- TiHfSi4 (010) (space group Amm2, orthorhombic), 3.6 Å thick layer: r²SCAN near-Fermi-level density of states (DOS, window half-width ≈ 0.2 eV) 0.949 states/eV per atom
- alpha-Ga (010), 3.9 Å thick layer: r²SCAN (remark: doubtful) near-Fermi-level density of states (DOS, window half-width ≈ 0.2 eV) 0.340 states/eV per atom
- ThCr2Si2-type Ni2BaAs2: r²SCAN near-Fermi-level density of states (DOS, window half-width ≈ 0.2 eV) 0.714 states/eV per atom
- MoWSi4 (110) (space group Cmme, orthorhombic), 5.9 Å thick layer: LDA near-Fermi-level density of states (DOS, window half-width ≈ 0.2 eV) 0.434 states/eV per atom
- TaTiSi4 (001) (space group P2/c, monoclinic), 4.1 Å thick layer: GGA-PBEsol near-Fermi-level density of states (DOS, window half-width ≈ 0.2 eV) 0.629 states/eV per atom
- 3R-NbS2: optB88-vdW near-Fermi-level density of states (DOS, window half-width ≈ 0.2 eV) 0.981 states/eV per atom, Fermi velocity averaged over the Fermi surface 2.102 10⁵ m/s
- GaInPt (space group F-43m, cubic): GGA-PBEsol near-Fermi-level density of states (DOS, window half-width ≈ 0.2 eV) 0.414 states/eV per atom, Fermi velocity averaged over the Fermi surface 10.09 10⁵ m/s
- PtIr, (010)-cut slab, thickness ≈ 8 Å: GGA-PBEsol near-Fermi-level density of states (DOS, window half-width ≈ 0.2 eV) 1.358 states/eV per atom
- Al2Cu3 (space group C2/m, monoclinic): GGA-PBE near-Fermi-level density of states (DOS, window half-width ≈ 0.2 eV) 0.224 states/eV per atom
- TiSi, (100)-cut slab, ≈7 Å thick, Ti → Ta substitution at the outermost Ti sites: PW91 near-Fermi-level density of states (DOS, window half-width ≈ 0.2 eV) 0.680 states/eV per atom
- NbTaN2 (space group P-3m1, trigonal): GGA-PBE near-Fermi-level density of states (DOS, window half-width ≈ 0.2 eV) 0.291 states/eV per atom, Fermi velocity averaged over the Fermi surface 4.287 10⁵ m/s
- Co2MoVSi2 (100) (space group Pmn21, orthorhombic), 7.1 Å thick layer: LDA near-Fermi-level density of states (DOS, window half-width ≈ 0.2 eV) 1.065 states/eV per atom
- FeNi, (110)-cut slab, film thickness ~9 Å, {100}-oriented with respect to the parent cubic axes, Al in place of the outermost Fe: GGA-PBE near-Fermi-level density of states (DOS, window half-width ≈ 0.2 eV) 0.790 states/eV per atom, maximum local spin moment 2.606 Bohr magnetons
- Al2SrSi2 (10-11) (space group P-3m1, trigonal), 13.1 Å thick layer: GGA-PBEsol (remark: doubtful) near-Fermi-level density of states (DOS, window half-width ≈ 0.2 eV) 0.084 states/eV per atom
- AuCuSn2 (space group Imm2), (010) surface, 5.3 Å film: GGA-PBEsol near-Fermi-level density of states (DOS, window half-width ≈ 0.2 eV) 0.622 states/eV per atom
- Ru2PSb (space group Pmn21): PW91 near-Fermi-level density of states (DOS, window half-width ≈ 0.2 eV) 0.546 states/eV per atom
- Hf2Si (space group I4/mcm), (100) surface, 12.9 Å film: LDA near-Fermi-level density of states (DOS, window half-width ≈ 0.2 eV) 0.640 states/eV per atom
- NiPdCo (11-20) (space group P3m1, trigonal), 3.9 Å thick layer: GGA-PBEsol near-Fermi-level density of states (DOS, window half-width ≈ 0.2 eV) 1.427 states/eV per atom, spin polarization near the Fermi level -74.30 %, maximum local spin moment 2.014 Bohr magnetons
- RuAsN (100) (space group Pmn21, orthorhombic), 7.1 Å thick layer: GGA-PBEsol near-Fermi-level density of states (DOS, window half-width ≈ 0.2 eV) 0.550 states/eV per atom
- TiSnS4 (space group Cm), sheet, 3 layers: LDA (remark: doubtful) near-Fermi-level density of states (DOS, window half-width ≈ 0.2 eV) 0.196 states/eV per atom
- WNbS4 (space group Cm, monoclinic): LDA near-Fermi-level density of states (DOS, window half-width ≈ 0.2 eV) 0.457 states/eV per atom
- TlCu2S2 (space group I4/mmm, tetragonal): r²SCAN near-Fermi-level density of states (DOS, window half-width ≈ 0.2 eV) 0.526 states/eV per atom
- WC-type TaC (11-20), 10.6 Å thick layer: GGA-PBEsol near-Fermi-level density of states (DOS, window half-width ≈ 0.2 eV) 0.608 states/eV per atom
- GeGaSbTe4 (space group R3m, rhombohedral): rev-vdW-DF2 near-Fermi-level density of states (DOS, window half-width ≈ 0.2 eV) 0.414 states/eV per atom